According to DFT-r2SCAN, Al-site Ta at the coincidence interface of RuAl(110) on O-terminated α-quartz SiO₂(0001) (minimum-energy site, areal solute density 1/1.26 nm⁻², commensurate 10:6 surface cells, θ = 0°, ε(SiO₂) = 1.1%, -1%) (remark: an idealized interface, with no sites tried inside the SiO2; the partner has distorted; may not be fully relaxed; the host has moments that may be an artifact; the interface was relaxed in a higher electronic state) has a r_min(Ta–O) measured from the solute of 1.93 Å, a r_min(Ta–Ru) measured from the solute of 2.48 Å, a Bader charge of the Ta solute of 1.84 e and a site volume of the Ta solute from Voronoi tessellation of 14.3 Å^3.

According to r²SCAN with HSE06 band edges, Zn-site Pb in zinc-blende ZnSe (F4̄3m) has a no-phonon line energy for electron trapping by the defect in charge state +1 of 1.46 eV, a Franck–Condon relaxation energy on electron trapping by the +1 charge state of 0.28 eV, a mean phonon energy ħω for electron capture at q = +1 of 23 meV, a Huang–Rhys factor S (lower bound, electron capture, q = +1) of 12.1, a classical barrier for nonradiative electron capture in the +1 charge state of 1.25 eV and an emission linewidth at room temperature for electron capture by the +1 charge state of 0.29 eV.

According to B3LYP-D4/C-PCM, the second transition state in the aqueous cleavage of the Zr-N bond of ZrF3-NHZr(OH)3 (a cluster model of the oxidised surface of a nitride of Zr) by HF2⁻ (3 further explicit waters, etchant at 1 mol/L, a path on which the metal first binds the new group; at this point: Zr-F forms) has a distance between the central Zr and the leaving N of 2.240 Å, a magnitude of the imaginary wavenumber of 119 cm⁻¹, a forming Zr–F bond distance of 3.034 Å and an entering group–reaction centre–leaving group angle of 63 deg.

According to r²SCAN+rVV10//rev-vdW-DF2, the reaction Ta((CH3)3CN)(HN(CH3)2)(N(CH3)2)(NH2)* → Ta((CH3)3CN)(N(CH3)2)(NH2)* + HN(CH3)2* on N-terminated ε-TaN(10-11) (remark: the same calculation in rev-vdW-DF2 missed its lab check) has an intrinsic activation energy of the surface step, from the adsorbed reactant of 0.63 eV.

According to PBE0-D3(BJ)/SMD//B3LYP-D4, the aqueous cleavage of the Si-C bond of SiF3-C≡CH (a cluster model of a low-k film, as made or after a plasma) by OH⁻ (microsolvated by 3 extra waters, 1 mol/L etchant, associative route) (remark: this method missed its lab check) has a free energy of the pre-reaction complex with respect to the isolated reactants at 25 °C of 28.9 kJ mol⁻¹, a ΔG(INT1, adduct) at 25 °C relative to separated reactants of -81.2 kJ mol⁻¹, a Gibbs energy of the second transition state relative to the separated reactants (Si-C breaks, 25 °C) of 2.9 kJ/mol, a Gibbs energy of the 2nd intermediate with respect to the infinitely separated reactants at 25 °C (bond ruptured, new group attached to the centre) of -15.0 kJ mol⁻¹ and a free energy of the product complex with respect to the isolated reactants at 25 °C of -128.8 kJ mol⁻¹.

At the HISS level, the Si-Si + Cl complex at a regular bond near the nitrided SiO₂/Si(001) interface (distance from interface 1 into the Si: 1.2 Å) (remark: one site in one model; not checked against measurements) shows an energy of passivation with Cl₂ molecules as the source or sink of atoms (E_F midway between the Si VBM and CBM, negative if exothermic) of -0.31 eV and an energy of passivation by HCl with elimination of 1/2 H₂ (E_F midway between the Si VBM and CBM, negative if exothermic) of 0.71 eV.

According to DFT-HSE06, Al-site Mg adjacent to Al-site Mg in theta-Al₂O₃ (charge 0, spin 1, on the Al site with 6 O at a mean 1.93 Å and the Al site with 6 O at a mean 1.93 Å, about Ci symmetry, nucleus: Al with 4 O at 1.73 to 1.82 Å, 1.82 Å from the atom with the most spin, mean of 2 alike) (remark: the isotropic part lacks core polarization) has an a_iso(²⁷Al) of -11.4 MHz and a ²⁷Al anisotropic hyperfine constant b (A∥ = a + 2b) of 0.73 MHz.

At the r²SCAN+rVV10 level, the band of the bend of OH bonded to Al and In (the higher in wavenumber of 2 such; one mode per cell) at the reacting site before the step O-AlCl2* + H2O → O-AlCl(OH)* + HCl (earlier: AlCl3 monomer binds at O-H and loses Cl as HCl) on amorphous InGaZnO4 with 6.9 OH per nm² (1.2 nm² cell) (remark: not checked against measurements; one small patch, and a learned potential made the glass) shows an infrared band strength per cell for out-of-plane polarisation of 6.2 km/mol.

At the DFT-r2SCAN level, GaSb (F-43m) with C on 3.12% of the Sb sites (5.5×10²⁰ cm⁻³) (periodic array of neutral dopants, at the undoped r2SCAN+rVV10 lattice, no spin-orbit coupling) (remark: not checked against measurements) shows a band velocity at E_F normalised to the undoped value after correction for band folding by the dopant array of 0.97, a spectral weight of the unfolded band at the Fermi surface of 91 %, a C contribution to the band at the Fermi level of 0.7 % and a pre-doping band weight on the replaced atom at E_F of 2.4 %.

According to DFT-HSE06, In-site Ga in c-In₂O₃ (minimum-energy configuration at every charge state) (remark: the supercell may bias an open shell's anisotropy; not checked against measurements) has an algebraically smallest eigenvalue of P_ij, the elastic dipole tensor, in the +1 charge state with E_F at the valence-band edge (positive if the crystal expands) of -8.7 eV, a middle eigenvalue of the elastic dipole tensor, charge state +1, E_F at the valence band maximum (positive for lattice expansion) of -6.9 eV and a maximum eigenvalue of the elastic dipole tensor P_ij for q = +1 and E_F = E_VBM (positive = expansive) of -4.2 eV.

According to optB88-vdW//rev-vdW-DF2, the surface reaction Hf(NH₃)Br₂_ads → Hf(NH₃)Br_ads + Br_ads on HfN(100), Hf/N termination (remark: this method puts whole depositions too far uphill) has a ΔE of reaction with adsorbates at infinite separation of 0.66 eV.

According to RPBE, grain boundary diffusion of Al along the Σ5 (310)[001] symmetric tilt grain boundary in fcc Rh (remark: the same calculation in r2SCAN missed its lab check) has a segregation energy relative to the most stable site in bulk Rh (negative = favourable) of -0.16 eV.